Computed values

Mn2Rh3Ge (space group P-3m1) was studied in hybrid DFT (HSE06), where its density of states within about 0.4 eV of the Fermi level equals 0.176 states/eV per atom, its spin polarisation near the Fermi level equals 6.01 % and its largest spin moment on one atom equals 4.176 μB. A neutral Ta-site vacancy (site 2 of 2) in Ca3TaO6 (space group R-3) (40 atoms per supercell) was studied in BEEF-vdW, where its density of states within about 0.4 eV of the Fermi level equals 0.111 states/eV per atom. Within DFT (PBEsol), Cu substituting for Au (site 1 of 3) in La2Au4Ga3Si (space group C222) (1 in 12) (remark: doubtful: it relaxed to a cell whose proportions differ from the given one's by over 8%) is found to have a density of states within about 0.4 eV of the Fermi level of 0.503 states/eV per atom. Within v2-sregTM, a neutral S-site vacancy (next to 1 Nb and 2 W) in NbW3S6Se2 (space group Imm2) (24 atoms per supercell) is found to have a density of states within about 0.4 eV of the Fermi level of 0.273 states/eV per atom. Zr3Nb3Au2 (space group R32) was studied in optB88-vdW, where its density of states within about 0.4 eV of the Fermi level equals 0.813 states/eV per atom. Within DFT (r2SCAN), Y-site Ca (14-fold site) in Y6AuAg5 (space group P2/m) (1 out of 12) is found to have a density of states within about 0.4 eV of the Fermi level of 0.648 states/eV per atom. Neutral O at an interstitial site in ScPt2Sn (space group P6_3/mmc) (32 atoms per supercell) was studied in optB86b-vdW, where its density of states within about 0.4 eV of the Fermi level equals 0.409 states/eV per atom. A neutral Ti-site vacancy (3-fold site) in Ti8CN4 (space group R-3m) (26 atoms per supercell) was studied in hybrid DFT (HSE06), where its density of states within about 0.4 eV of the Fermi level equals 0.327 states/eV per atom.